DFT results

amorphous Al$_{2}$O$_{3}$ bearing 7.2 fluorine atoms per square nanometer, surface Al atom (bonded to F and 4 O, and to N of the adsorbate; 1.7 Å below the adsorbate-free surface's top heavy atom) beside intact adsorbed N2H4, at a coverage of 0.90/nm² / r2SCAN on r2SCAN+rVV10 geometries (remark: one small patch, and a learned potential made the glass; the surface is metastable, as it has a lower form) / ground-state q$_{Bader}$(Al) 2.51 e / Bader charge of Al with the core hole (hole charge included) 2.95 e